Task: estimate the r²SCAN result for Ta3TiC2As2 in P3m1, trigonal.
Answer: average Bader volume of Ti 9.1 Å3, average Bader volume of Ta 12.4 Å3, average Bader volume of C 12.3 Å3 and average Bader volume of As 20.3 Å3

Task: estimate the r²SCAN result for ZnAu in P2/m, monoclinic.
Answer: average Bader volume of Au 19.9 Å3 and average Bader volume of Zn 11.3 Å3

Task: estimate the r²SCAN result for La5Ag2Au in I4/mcm.
Answer: average Bader volume of La 28.7 Å3, average Bader volume of Ag 31.0 Å3 and average Bader volume of Au 38.0 Å3

Q: What does r²SCAN give for CoSc2As in P2_1/m, monoclinic?
A: The average Bader volume of Sc is 11.5 Å3, the average Bader volume of Co is 21.0 Å3 and the average Bader volume of As is 26.0 Å3.